* wulfenite (MoPbO<sub>4</sub>) (No. 88): HSE06@PBE computed E<sub>g</sub> 3.8 eV